At the r²SCAN level, interstitial Cl in amorphous In-Ga-Zn oxide (In:Ga:Zn = 1:3:6) (at a site where it rests at charge -1 as a chloride ion, with Cl bonded to Zn at 2.43 Å, Ga at 2.51 Å, Zn at 2.79 Å, Fermi level at the conduction band minimum, against ½Cl2) (remark: a learned potential made the glass; not checked against measurements; one site in one model) shows a charged-state formation energy (q = -1) of -1.06 eV.
At the PBEsol on rescaled r2SCAN geometries level, a free-standing 0.83 nm diameter [100] nanowire of IrAl in Pm-3m (12 atoms per unit cell, composition Al6Ir6, T = 300 K, transport along the wire axis) (remark: not checked against measurements) shows a ballistic electrical conductance for a chemical potential shift of -0.2 eV of 6.22 G₀, a ballistic electrical conductance for a chemical potential shift of -0.1 eV of 6.85 G₀, a ballistic electrical conductance for a chemical potential shift of +0.1 eV of 6.35 G₀ and a ballistic electrical conductance for a chemical potential shift of +0.2 eV of 5.80 G₀.
According to B2GP-PLYP-D3(BJ)//ωB97X-D3(BJ), dissociative electron attachment to gas-phase MoF3Cl2 yielding MoF2Cl2⁻ + F (remark: not checked against measurements) has a thermochemical threshold at 0 K of 1.19 eV.
At the r²SCAN level, an O atom (bonded to 2 In and 1 Zn; 2.51 Å from the defect) at interstitial H (charge -1; as a hydroxyl; nearest metals Ga at 2.4 Å, Zn at 2.5 Å, Zn at 2.5 Å, In at 2.6 Å and In at 3.1 Å) in InGaZnO4 in a low-density amorphous state at 5.24 g/cm³ (remark: such values missed their lab check; a learned potential made the glass; metals trap two of the electrons, and in HSE06 such forms are almost never as stable as charge +1; includes a lasting rearrangement of the glass; the sign means little, as η is near 1) shows a ¹⁷O quadrupole coupling constant (C_Q) of 3.58 MHz and a quadrupolar asymmetry of 0.95.
At the LC-ωPBE-D3(BJ)/SMD//B3LYP-D4 level, the aqueous cleavage of the Si-Si bond of Si(SiH3)3-SiH3 (a cluster model of silicon) by HF2⁻ (3 further explicit waters, etchant at 1 mol/L, an alternative to the lowest path found, associative path) (remark: this method missed its lab check) shows a Gibbs free energy of activation ΔG‡ at 25 °C for the greatest climb from the reactants or any previously reached minimum of 151.6 kJ mol⁻¹.
At the ωB97M-V/SMD//B3LYP-D4 level, the aqueous cleavage of the Si-Si bond of SiH2(OH)-SiH2BH3⁻ (a cluster model of boron-doped silicon) by OH⁻ (with 3 extra explicit water molecules and 1 M etchant, via an associative route) (remark: this method missed its lab check; continuum solvation is poor at so high a charge) shows a Gibbs free energy of the reactant complex relative to the separated reactants at 25 °C of 5.5 kJ mol⁻¹, a first transition-state free energy with respect to infinitely separated reactants (silicon–oxygen bond formation and hydrogen transfer, 25 °C) of 51.7 kJ mol⁻¹, a ΔG(INT1, adduct) at 25 °C relative to separated reactants of 37.1 kJ mol⁻¹, a G(TS2) − G(separated reactants) for the Si–Si bond-breaking step at 25 °C of 91.5 kJ mol⁻¹, a free energy of intermediate 2, with the bond cleaved and a new group on the centre, relative to the isolated reactants at 25 °C of 63.3 kJ mol⁻¹ and a free energy of the third activated complex (H transfer) relative to the sum of the individual reactant free energies at 25 °C of 64.9 kJ mol⁻¹.
At the B2GP-PLYP-D3(BJ)//ωB97X-D3(BJ) level, Br atom loss from gaseous AsOBr to form AsO (remark: not checked against measurements) shows a bond dissociation energy at 0 K of 2.81 eV.
According to ωB97M-V//PBE0-D3(BJ), the gas-phase reaction ReCp(CO)2(py) → ReCp(CO)(py) + CO (py: pyridine) (remark: not checked against measurements; a ground state's spin is unsure) has a bond dissociation enthalpy (BDE) at 298 K of 267.4 kJ mol⁻¹, a free energy change ΔG for the reaction at 298 K, 1 bar of 220 kJ mol⁻¹, a free energy change ΔG for the reaction at 500 K, 1 bar of 186 kJ mol⁻¹ and a free energy change ΔG for the reaction at 700 K, 1 bar of 153 kJ mol⁻¹.
According to HSE06 on r2SCAN+rVV10 geometries, Lu,Nb co-doped antipolar orthorhombic Pbca ZrO2 with 12.5% Lu and 12.5% Nb on the cation sites (stress-free, Zr24Lu4Nb4O64 SQS supercell, one configuration) (remark: not checked against measurements) has a ΔE_HOMO relative to the polar Pca2_1 phase, aligned at the anions of -0.07 eV and a conduction band edge relative to that of the polar Pca21 phase, with levels aligned at the anions of -0.15 eV.
At the RPBE//rev-vdW-DF2 level, the splitting of surface-bound N2H4 into surface-bound NH2NH and one H adatom on Mo(110) with C6H5C2H5 preadsorbed at an areal density of 1.7 nm⁻² (1.75 nm² cell, PhEt: ethylbenzene) (remark: the search may have missed a lower arrangement of the layer; the clean surface's cell may differ in width) shows a change in transition-state energy from the clean surface, with both energies relative to the gas of 0.37 eV.
At the rev-vdW-DF2 level, the reaction AlH2(acac)* → AlH(acac)* + H* on Al/Ni-terminated NiAl(110) (acac: acetylacetonate) (remark: this method puts whole depositions too far uphill) shows a reaction energy with each species adsorbed separately of -0.16 eV.
According to RPBE//rev-vdW-DF2, the reaction SiHN(C(CH3)(NCH(CH3)2))(CH(CH3)2)* → iPr-amd* + SiH* on Ni/Si-terminated NiSi(010) (axes b < a < c) (iPr-amd: N,N'-diisopropylacetamidinate) (remark: not checked against measurements) has a reaction energy with each species adsorbed separately of -0.69 eV.
At the optB88-vdW//rev-vdW-DF2 level, the decomposition step of surface-bound cyclic C(CCH)CHCH(O)CHCH to cyclic C(CC)CHCH(O)CHCH plus adsorbed H on Ru(10-11) (remark: not checked against measurements) shows a reaction energy with each species adsorbed separately of -0.04 eV.
At the DD-PBE0 on HSE06 geometries level, F_O-F_i in monoclinic HfO2 in P21/c (defect charge +1, S = 1/2, O position (3 × Hf, d_avg = 2.08 Å), ~C1 point symmetry) (remark: a lower, rearranged state exists) shows a net spin magnetization summed over all F sites of 0.08 electrons, a net spin magnetization summed over all Hf sites of -0.02 electrons and a net spin magnetization summed over all O sites of 0.94 electrons.
At the ωB97X-D3(BJ) level, the gas-phase proton-transfer reaction CuCl + HI → CuI + HCl shows a r(Cu–Cl) of the reacting bond in the first reactant of 2.08 Å, a Cu–Cl Mayer bond order in the first reactant (reacting bond) of 0.94, a Hirshfeld charge q_Cu in reactant 1 of 0.42 e, a length of the hydrogen–iodine bond that reacts in the second reactant of 1.61 Å and a second-reactant Mayer bond order for the H–I bond that undergoes reaction of 0.99.
At the HSE06 level, the point defect Co_B in zinc-blende BP (remark: this method missed its lab check on levels) shows a full width at half maximum of the emission band at 300 K for hole capture at charge -1 of 0.24 eV.
According to transition-state theory on HSE06-D3(BJ) on r2SCAN+rVV10 geometries, a single S atom on a freestanding h-BN monolayer with one N vacancy (the relaxed defect's two sides differ, and one is called the upper) (remark: not checked against measurements; only between two bound sites, not for getting free; leaving the opening costs more; rough, by a factor of ten or more; no tunnelling) has a log10 of the rate of crossing the barrier through the sheet in s⁻¹ (from where it lands from above, 25 °C) of -18.5 and a log10 of the rate of crossing the barrier through the sheet in s⁻¹ (from where it lands from above, 400 °C) of -1.2.
According to rev-vdW-DF2//r2SCAN+rVV10, the reaction Mo(CO)5* + H2 → Mo(CO)5(H2) (which leaves the surface) on amorphous Si3N4 with 4.3 NH2 and 4.3 NH per nm², carrying the product of Mo(CO)6 → Mo(CO)5* + CO (A = 1.16 nm² per cell) (remark: not checked against measurements; its edge-sharing tetrahedra may be unusually reactive; one patch of a glass that a learned potential made; the slab has a lower form) has a ΔE‡ (from the adsorbed state) of 1.01 eV, a transition-state energy relative to the separated reactants of 0.91 eV, a ΔE_rxn (separated reactants → adsorbed products) of 0.50 eV, an overall reaction energy, separated reactants to separated products of 1.09 eV and a desorption energy E_des of the gas-phase product of 0.58 eV.
At the HSE06 level, P21/c ZrO2 co-doped with 6.25% Gd on the cation sublattice and 3.12% F on the anion sublattice (stress-free, Zr30Gd2O62F2 SQS supercell, one configuration) (remark: not checked against measurements) shows a smallest of the three pseudocubic lattice parameters of 5.182 Å, an intermediate-length cell edge in the pseudocubic setting of 5.211 Å and a largest pseudocubic lattice parameter of 5.354 Å.
According to HSE06, the point defect Ga_Si in α-quartz SiO2 (charge 0, spin 1/2, about C1 symmetry, nucleus: Si with 4 O at 1.60 to 1.63 Å, 3.53 Å from the atom with the most spin) (remark: HSE06, which gave the structure, may spread the hole too far; the isotropic part lacks core polarization) has a ²⁹Si isotropic hf coupling (Axx + Ayy + Azz)/3 of 2.72 MHz and a b(²⁹Si) (A∥ = a + 2b) of -0.42 MHz.
At the rev-vdW-DF2 level, Ta(CH3)(NH)Cl2(a) + H(a) → Ta(NH)Cl2(a) + CH4(a) on an ε-TaN(10-11) slab terminated by N atoms (remark: the barrier may be far too high, as the path may not begin at the reactant's lowest pose) shows a Ta–C distance in the transition state, breaking bond of 2.31 Å, a C-H separation at the saddle point for the nascent bond of 1.45 Å, a ν‡ (magnitude of the imaginary frequency, fixed slab) of 987 cm-1, a q_Bader(ads) at the TS of -0.76 e and a ZPE(TS) − ZPE(reactant state) of -0.01 eV.
At the PBE0-D3(BJ) on r2SCAN+rVV10 geometries level, the reaction Al-N + H2 → Al-H + H-N of one molecule with one Al-N bond in glassy AlN (one scissile bond of 2.09 Å picked for a low-energy TS, attacked Al centre bearing 4 N, departing N bearing 4 Al at 107°, 107° and 130° to the scissile bond) (remark: a learned potential made the glass) shows a theoretical zone-center band gap of the bare supercell before adding the molecule of 4.45 eV.
At the LAK on r2SCAN geometries level, an O atom (neighbours Zn at 1.95 Å (which has 4 O), Zn at 2.00 Å (4 O), In at 2.14 Å (3 O), In at 2.25 Å (6 O); 3.32 Å from the defect) at an O vacancy (charge +1; the missing O was bonded to 1 In, 1 Ga and 2 Zn; nearest metals In at 1.8 Å, Zn at 2.2 Å, Zn at 2.6 Å, Ga at 3.0 Å and Ga at 3.6 Å) in amorphous In-Ga-Zn oxide (In:Ga:Zn = 3:1:2) (remark: not checked against measurements; a learned potential made the glass; this form is never the stable one in HSE06) shows a contact hyperfine parameter for O-17 of -44.8 MHz, a ¹⁷O HFC tensor principal value of least magnitude of -35.0 MHz, a principal ¹⁷O hyperfine coupling constant of intermediate magnitude of -35.2 MHz and a ¹⁷O hyperfine principal value (largest in magnitude) of -64.1 MHz.
According to CCSD(T)//PBE0-D3(BJ), the gas-phase reaction Zr(NMe2)4 + HF → ZrF(NMe2)3 + HNMe2 (remark: not checked against measurements) has an enthalpy of reaction at 298 K of -111.7 kJ mol⁻¹.